[PBEsol] MoNi (P4/mmm, #123), point defect W_Mo, under +1.6% of biaxial strain in the (001) plane, 6.25% W: lattice constant a = 2.649 Å, lattice constant c = 3.675 Å, mean distance from the doped site to its 12 nearest neighbours = 2.631 Å, change in volume per atom = -0.035 %
[r²SCAN] niobium monohydride (I4/mmm, #139), point defect Ta_Nb, 1 in 16 (remark: doubtful: the cells may differ in a second way, such as a distortion that only some of them made, so their differences needn't come from the stated change): lattice constant a = 3.234 Å, lattice constant c = 3.858 Å, mean distance from the doped site to its 2 nearest neighbours = 1.927 Å, change in volume per atom = 0.276 %